Calculated properties

compound, space group, method, magnetic moment [Bohr magnetons per atom]
NpB12H12, "P1, triclinic", DFT (r2SCAN), 0.20
Be2AmSi2O7, "Pmn21, orthorhombic", DFT (r2SCAN), 0.58